Task: estimate the r2SCAN+rVV10 result for orthorhombic SrLa4Te6 (space group Cmcm, No. 63).
Answer: mean Bader charge on strontium atoms 1.51 e, mean Bader charge on lanthanum atoms 1.62 e and mean Bader charge on tellurium atoms -1.33 e

Q: What does r2SCAN+rVV10 give for orthorhombic Fr2PbTe2 (space group Ibam, No. 72)?
A: The mean Bader charge on francium atoms is 0.76 e, the mean Bader charge on lead atoms is 0.59 e and the mean Bader charge on tellurium atoms is -1.06 e.

Q: What does r2SCAN give for tetragonal Sc4Co3In (space group P4/mmm, No. 123)?
A: The mean Bader charge on scandium atoms is 1.42 e, the mean Bader charge on cobalt atoms is -1.53 e and the mean Bader charge on indium atoms is -1.08 e.

Q: What does r2SCAN+U give for rhombohedral FeIn2AlO6 (space group R3, No. 146)?
A: The mean Bader charge on iron atoms is 1.93 e, the mean Bader charge on indium atoms is 1.96 e, the mean Bader charge on aluminum atoms is 2.59 e and the mean Bader charge on oxygen atoms is -1.41 e.